First-principles data

* MgCdZnSe3 (magnesium cadmium zinc selenide) (#156), same cell size and shape as MgCdZnS3: PBE+D3(BJ) electron effective mass 0.14 m_0